Task: estimate the DFT-PBEsol result for Na4TaNb3Se6Te2 (space group Cm).
Answer: enthalpy of mixing ΔH_mix from the P3m1 end members Na2Nb2Se3Te and Na2Ta2Se3Te 1.257 meV atom⁻¹